Simulation summary

Q: What does DD-r2SCANH give for Rb<sub>2</sub>YScSe<sub>4</sub> (rubidium yttrium scandium selenide) (space group P2/m, #10) (+2.4% [001] uniaxial strain, lateral dimensions fixed)?
A: The theoretical minimum direct band gap is 3.131 eV.

Task: estimate the HSE06 result for Si<sub>7</sub>Ge<sub>9</sub> (space group P3m1, #156).
Answer: theoretical minimum direct band gap 0.869 eV

Task: estimate the r²SCAN result for Ga<sub>5</sub>As<sub>4</sub>Sb (space group R3m, #160) (remark: doubtful: the gap is so narrow that the bands may be crossed or inverted).
Answer: theoretical minimum direct band gap 0.040 eV

Task: estimate the SG4 result for GaYCO (space group R-3m, #166).
Answer: theoretical minimum direct band gap 1.685 eV